Calculated properties

We ran HSE on tetragonal (P42/nmc) Hf0.5Zr0.5O2 with uncompensated vacancies on 1.56% of the O sites (stress-free, one quasi-random Hf16Zr16O63 cell) (remark: not checked against measurements) and found that its shortest edge of the pseudocubic cell is 5.064 Å, its middle edge of the pseudocubic cell is 5.064 Å and its longest edge of the pseudocubic cell is 5.189 Å. We ran ωB97M-V//ωB97X-D3(BJ) on the gas-phase ion-pair formation e⁻ + Ir(Me-amd)(CO) → Ir(Me-amd)⁻ (rearranged) + CO⁺ + e⁻ (Me-amd: N,N'-dimethylacetamidinato) (remark: not checked against measurements; includes a large, rough spin-orbit shift) and found that its thermochemical threshold energy at 0 K is 16.38 eV.